{"formula": "Co₂Pd₂GaSb", "sg": "P6̄m2, No. 187", "xc": "PBEsol", "E_form [eV atom⁻¹]": -0.2}
{"formula": "Er₂SbSe", "sg": "R3̄m, No. 166", "xc": "PET-OMat-S (machine-learned potential)", "E_form [eV atom⁻¹]": -1.4}
{"formula": "CsBH₂F₂", "sg": "P4̄m2, No. 115", "case": "Pmm2 order with 67% unlike pairs", "xc": "rSCAN", "remark": "doubtful: it includes the strain energy of another functional's geometry", "E_form [eV atom⁻¹]": -1.8}
{"formula": "Hf₄AuZnC₂", "sg": "P6̄m2, No. 187", "xc": "MACE-MPA-0 (machine-learned potential)", "E_form [eV atom⁻¹]": -0.7}
{"formula": "LiCdInSe3", "sg": "Cm", "xc": "optB88-vdW", "remark": "doubtful: it includes the strain energy of another functional's geometry", "E_form [eV atom⁻¹]": -0.8}
{"formula": "BaAg₂SnTeS₂Se", "sg": "P1, No. 1", "xc": "optB88-vdW", "remark": "doubtful: it includes the strain energy of another functional's geometry", "E_form [eV atom⁻¹]": -0.8}
{"formula": "FeCo₃", "sg": "P4/mmm, No. 123", "xc": "LDA", "remark": "doubtful: it includes the strain energy of another functional's geometry", "E_form [eV atom⁻¹]": 0.1}
{"formula": "ZrW₂CrN₂", "sg": "P4mm, No. 99", "xc": "OFR2", "E_form [eV atom⁻¹]": -0.7}